First-principles data

hydroxylated wurtzite ZnO(0001) (5.6 bridging OH/nm²), band of the O-H stretch of OH bonded to three Zn (one mode per cell) at the reacting site after the step O-H* + MoO2Cl2 → O-MoO2Cl* + HCl, lateral cell size 1.1 nm² / r2SCAN+rVV10 (remark: not checked against measurements; the slab has an unscreened polarization field; the product may have lower forms) / infrared intensity per cell for polarization perpendicular to the surface 11 km/mol
reaction RhH(PF3)4(g) + AlH3(N(CH3)3)(g) → RhAl(s) + N(CH3)3(g) + 4 PF3(g) + 2 H2(g) / ωB97M-V with measured sublimation enthalpies and rev-vdW-DF2's formation energy of the solid (remark: this method missed its lab check) / heat of reaction at 298 K (ΔH) -0.48 eV
N on O's site in amorphous In-Ga-Zn oxide (In:Ga:Zn = 2:1:3), at an O site originally bonded to Ga at 1.86 Å, Zn at 1.95 Å, Ga at 1.95 Å / HSE06 hybrid DFT (remark: a learned potential made the glass; not checked against measurements, and a related check on crystals missed; a single hole may be bound too weakly; one site in one model) / donor level (+1/0) below Ec 0.40 eV / acceptor level (0/−1) below Ec 1.02 eV / donor level (+1/0) above Ev 1.81 eV / acceptor level (0/−1) above Ev 1.18 eV
amorphous In-Ga-Zn-O (In:Ga:Zn = 5:1:6), In atom (neighbours O at 2.05, 2.08 and 2.10 Å; H at 2.24 Å; nearest metal In at 2.97 Å; 2.11 Å from the defect) at an O vacancy holding one H (charge 0; as H on metal; the missing O was bonded to 2 In and 2 Zn; nearest metals Zn at 1.9 Å, Zn at 2.1 Å, In at 2.1 Å, In at 2.3 Å and In at 3.7 Å) / LAK on r2SCAN geometries (remark: not checked against measurements; a learned potential made the glass; the isotropic part lacks core polarization; this form is never the stable one in HSE06) / Fermi contact term for ¹¹⁵In 1186 MHz / principal ¹¹⁵In hyperfine coupling constant of least magnitude 1117 MHz / second-strongest principal hyperfine coupling to the indium-115 nucleus 1123 MHz / ¹¹⁵In A-tensor principal value (largest by absolute value) 1317 MHz
amorphous In-Ga-Zn oxide (In:Ga:Zn = 2:1:1), In atom (bonded to 6 O; 3.98 Å from the defect) at interstitial H (charge -1; as H on metal; nearest metals In at 1.9 Å, In at 1.9 Å, In at 2.9 Å, Zn at 3.3 Å and Ga at 3.4 Å) / r2SCAN meta-GGA (remark: such values missed their lab check, which had only other elements; a learned potential made the glass; usually not the lowest form at this charge) / ¹¹⁵In NQCC (C_Q) 170 MHz / electric-field-gradient (EFG) asymmetry η 0.47
gallium nitride (GaN), Mn_{Ga}, charge 0, spin 2, about C3v symmetry, nucleus: Mn with 4 N at 1.91 to 2.01 Å, part of the defect and with the most spin / HSE06 hybrid DFT (remark: transition-metal guests' couplings missed their lab check; the orbital term is left out, and may be large) / manganese-55 hyperfine tensor eigenvalue closest to zero -69.1 MHz / intermediate-magnitude principal value of the ⁵⁵Mn hyperfine tensor -69.1 MHz / strongest principal component of the manganese-55 hyperfine interaction -162 MHz / core-polarisation part of the ⁵⁵Mn Fermi contact term -235 MHz
a-InGaZnO₄ (cooling rate 270 K/ps), O atom (of a hydroxyl; neighbours Ga at 1.85 Å (which has 4 O), In at 2.21 Å (5 O); H at 0.967 Å; 0.97 Å from the defect) at interstitial H (charge +1; as a hydroxyl; nearest metals Ga at 2.5 Å, In at 2.7 Å, Zn at 3.0 Å, In at 3.2 Å and Ga at 3.6 Å) / r2SCAN with half a core hole (remark: such values missed their lab check; a learned potential made the glass) / oxygen K-edge absorption threshold shift ΔE relative to the same atom in the absence of the defect 2.87 eV / change in oxygen K-edge X-ray absorption centroid energy from that of the same atom without the defect 1.59 eV
Cu₂O(100) with 5.6 bridging OH/nm² (model of native copper oxide), acetic acid adsorbed, lateral cell area: 1.43 nm² / optB88-vdW//r2SCAN+rVV10 (remark: not checked against measurements) / non-dissociative adsorption energy (negative if bound) -0.90 eV
α-quartz germanium dioxide, nearest-neighbor F_{O}–V_{Ge} pair, lowest-energy configuration for each charge state / HSE06 hybrid DFT (remark: the supercell may bias an open shell's anisotropy; its two charges lie on unlike sites or axes; it may have changed its form; not checked against measurements) / ε(0/-1) − E_VBM at -2% biaxial (001) strain 2.961 eV
Si(111), with one H on each top Si atom, etch step (*Si)GeCl3 + HCl(g) → *SiH + GeCl4(g) (HCl breaking the last Ge-Si back bond), 1.15 nm² cell / transition-state theory on RPBE//r2SCAN+rVV10 (remark: r2SCAN+rVV10 missed its lab check on barriers) / log10 of the forward rate per vacant site (s⁻¹) from the gas at a reactant partial pressure of 1 Torr and 25 °C -39.0 / log10 of the forward rate per vacant site (s⁻¹) from the gas at a reactant partial pressure of 1 Torr and 250 °C -21.0 / log10 of the forward rate per vacant site (s⁻¹) from the gas at a reactant partial pressure of 1 Torr and 600 °C -11.2
amorphous In-Ga-Zn-O (In:Ga:Zn = 4:2:3), Zn atom (neighbours O at 1.93, 2.00, 2.02, 2.07 and 2.48 Å; nearest metal Zn at 2.98 Å), pristine structure from quench run 5 / LAK ΔSCF on r2SCAN geometries (remark: not checked against measurements; a learned potential made the glass) / Zn 2p XPS binding energy shift vs. the mean over Zn atoms in the defect-free film -0.08 eV
aluminum (Al) (Fm3̄m), (111) cleavage through a layer of substitutional Ge on Al sites, germanium sheet concentration 3.63/nm², equivalent to 1 in every 4 primitive planar cells, neutral supercell, split at an interlayer distance of 2.30 Å / r2SCAN meta-GGA (remark: this method missed its lab check) / segregation energy per Ge atom from the bulk to the relaxed fracture surface (negative for an embrittler) -0.43 eV / change in relaxed work of separation ΔW_sep/W_sep,0 relative to the pure crystal -13.1 %
Ti(cyclo[CCHCHCHCH])(CH3)2Cp adsorbed on Si-terminated C54-TiSi2(111) / rev-vdW-DF2 / net Bader charge of the adsorbate -0.75 e / work function change upon adsorption at one adsorbate per 1.82 nm² -0.34 eV / highest harmonic vibrational frequency of the adsorbate 3161 cm-1
low-k organosilicate glass (SiCOH) with a 1:1 CH3:Si ratio (Si₂₂C₂₂O₃₃H₆₆ supercell), reaction Si-O + NH3 → Si-NH2 + H-O of one molecule with one Si-O bond, attacked Si centre linked to 3 O and 1 C, at one 1.65 Å bond selected for a low-lying TS and product, leaving O shared by 2 Si at an angle of 128° / rev-vdW-DF2 on r2SCAN+rVV10 geometries (remark: the same calculation in r2SCAN+rVV10 missed its lab check on reaction energies; the glass is a bond-switching model) / energy change on reaction, starting from the free gas and the gas-free glass (negative when favoured) -0.13 eV
the gas-phase ion-pair formation e⁻ + Ir(MeCp)2 → Ir(MeCp)⁺ + MeCp⁻ + e⁻ / ωB97M-V//ωB97X-D3(BJ) (remark: not checked against measurements) / 0 K thermochemical threshold energy 9.22 eV
one adsorbed Rh atom on the bare (100) surface of MgO / rev-vdW-DF2 (remark: the same calculation in r2SCAN+rVV10 missed its lab check on metal adatoms) / adsorption energy referenced to the isolated gas-phase atom (negative if bound) -1.721 eV